* zinc-blende InSb, Sn atom occupying a Sb lattice site (Sn$_\text{Sb}$): DD-RSH-CAM nearest-neighbour Sn–In distance, charge state 0 2.76 Å, Sn dopant offset from the lattice site at q = 0 0.00 Å